Computed values

| Compound | Symmetry | Functional | Result |
|---|---|---|---|
| Hf3Nb2B6 (hafnium niobium boride) | Cmmm, #65 | r2SCAN | nearest-neighbour spacing d(B–B) 1.85 Å; shortest Nb–B bond length 2.40 Å; shortest Hf–B bond length 2.48 Å |
| Cs2CdO2 (cesium cadmium oxide) | C2/m, #12 | r²SCAN+rVV10 shifted to the HSE06 gap | direct-transition absorption onset at α = 1 × 10⁴ cm⁻¹ 3.11 eV; calculated onset–gap separation (E_onset − E_gap) 0.37 eV; direct-transition absorption onset at α = 10 × 10⁴ cm⁻¹ 4.09 eV; linear absorption coefficient (direct transitions, 589 nm) 0.00 per μm; η_max of an ideal 0.5 μm thick solar cell (direct transitions only) 4.0 % |